Simulation summary

Calculations on MgZnCd4O6 (space group Cm) with r2SCAN (remark: doubtful: it includes the strain energy of another functional's geometry) yield an energy of mixing from MgZn5O6 and MgCd5O6 in the Cm structure of 3.571 meV/atom.